{"formula": "bare Mo(110)", "case": "reaction AlEt3 → AlEt2* + Et* (AlEt3 = triethylaluminium) at a full inhibitor layer of (dimethylamino)trimethylsilane (bound by SiMe3(NMe2) → SiC5H14N* + ½ H2; 2.0 per nm²), less one molecule per cell,, 1.54 nm² cell", "xc": "r2SCAN+rVV10", "reacting Al-C distance at the transition state [Å]": 2.95, "reacting Al-Mo distance at the transition state [Å]": 2.60, "reacting C-Mo distance at the transition state [Å]": 2.27}